DFT results

An O atom (bonded to 1 In, 1 Ga and 2 Zn; to 2 In and 1 Zn without the defect; 3.45 Å from the defect) at interstitial H (charge -1; as a hydroxyl; nearest metals Zn at 2.1 Å, Ga at 2.4 Å, In at 2.5 Å, Zn at 2.6 Å and Zn at 2.7 Å) in amorphous InGaZnO4 (a-InGaZnO4) was studied in HSE06 on r²SCAN geometries (remark: such values missed their lab check; a learned potential made the glass; metals trap two of the electrons, and in HSE06 such forms are almost never as stable as charge +1; includes a lasting rearrangement of the glass), where its C_Q(¹⁷O) equals -1.34 MHz.